First-principles data

Calculations on CoFe3NiPt [P3m1] with PBEsol yield a computed bandgap energy of 0.0 eV.